DFT results

At the HSE06 level, a Ti substitutional on B in c-boron nitride (charge 0, spin 1/2, about D2d symmetry, nucleus: B with 4 N at 1.53 to 1.58 Å, 2.61 Å from the atom with the most spin, mean of 4 alike) shows an e²qQ/h for ¹¹B of 0.32 MHz, a nuclear quadrupole coupling asymmetry η of 0.66 and a Voronoi spin population of the atom of 0.002 electrons.